Within HSE06 hybrid DFT, La on Hf's site next to W on Hf's site in monoclinic HfO2 (P21/c) (charge +2, spin 1/2, about C1 symmetry, nucleus: Hf with 7 O at 2.01 to 2.24 Å, 2.22 Å from the atom with the most spin) (remark: the isotropic part lacks core polarization) is found to have a ¹⁷⁷Hf isotropic hyperfine parameter a_iso of -8.47 MHz and an axial part (A∥ − A_iso)/2 of the ¹⁷⁷Hf hyperfine tensor of -0.43 MHz.